Computed values

| formula | case | method | remark | result |
|---|---|---|---|---|
| Zr on one N site 2.1 Å below the TiN(100) surface | off-site relaxation of Zr | rev-vdW-DF2 | metastable, as a structure with a displaced host atom lies over 1 eV lower | z(Zr) − z(top atoms of clean surface) -2.73 Å; Zr displacement from the ideal lattice site 1.10 Å; Zr–N NN distance 2.11 Å; Zr–Ti NN distance 2.22 Å; Bader net atomic charge Q(Zr) 0.63 e; maximum host-atom displacement 1.02 Å |
| ferromagnetic Ni(111) surface with one top-plane Ni atom replaced by Zr | - | rev-vdW-DF2 | - | z(Zr) − z(top atoms of clean surface) 0.45 Å; Zr displacement from the ideal lattice site 0.45 Å; Zr–Ni NN distance 2.55 Å; Bader net atomic charge Q(Zr) 1.36 e; magnetic moment change of the slab -3.6 μB; maximum host-atom displacement 0.05 Å |
| Zr substituting for one Si atom at a depth of 4.2 Å in Si-terminated TaSi<sub>2</sub>(10-12) | - | rev-vdW-DF2 | - | z(Zr) − z(top atoms of clean surface) -3.99 Å; Zr displacement from the ideal lattice site 0.21 Å; Zr–Si NN distance 2.71 Å; Zr–Ta NN distance 2.79 Å; Bader net atomic charge Q(Zr) 1.07 e; maximum host-atom displacement 0.37 Å |
| Zr in place of one Si atom in the top plane of the Ni/Si-terminated NiSi(111) surface | axes b < a < c | rev-vdW-DF2 | - | z(Zr) − z(top atoms of clean surface) 0.26 Å; Zr displacement from the ideal lattice site 0.46 Å; Zr–Ni NN distance 2.50 Å; Zr–Si NN distance 2.81 Å; Bader net atomic charge Q(Zr) 1.37 e; maximum host-atom displacement 0.38 Å |